## RbCuPuCl5 in C2/c
r2SCAN+rVV10 results
effective density of valence states at 300 K: 5.8e+20 per cm³
distance to the next valence band of its spin: 0.00 eV
distance to the valence top of the other spin: 0.19 eV

## RbKZrO3 in C2/c
r2SCAN meta-GGA results
electron mass (along b): 0.48 m_e
electron mass (at 18° from [101]): 0.49 m_e
electron mass (at 21° from c): 0.55 m_e

## Ba2BiPaO6 in Fm-3m
HSE06 hybrid DFT results
calculated band gap: 3.6 eV

## Sr2Pd4CuAs3 in P-4m2
r2SCAN meta-GGA results
wavelength (dip in reflectance): 690 nm
reflectance (dip in reflectance): 46 %

## Fr2Ag2ZrTe4 in C222
r2SCAN+rVV10 results
mean Bader basin volume (Fr): 43.1 Å³
mean Bader basin volume (Ag): 24.6 Å³
mean Bader basin volume (Zr): 16.8 Å³
mean Bader basin volume (Te): 45.4 Å³

## C7H8ClN3O4 in Cc
r2SCAN+rVV10 results
bulk over shear modulus: 2.33
longitudinal sound speed: 3.75 km/s
transverse sound speed: 1.96 km/s
mean sound speed: 2.19 km/s
Debye temperature: 304 K
minimum lattice thermal conductivity: 0.92 W/(m K)

## LaPoF in P6_3/mmc
r2SCAN meta-GGA results
field gradient Vzz (F): -5.53 ×10²¹ V/m²
field gradient's asymmetry (F): 0.00

## Na2SmAcTe4 in P2/m
r2SCAN+rVV10 shifted to the HSE06 gap results
remark: 4f levels left out
calculated onset above band gap: 0.70 eV
onset of direct absorption at 10 per μm: 2.82 eV
direct absorption at 589 nm: 0.044 per μm
efficiency of an ideal solar cell 0.5 μm thick by direct absorption: 7.9 %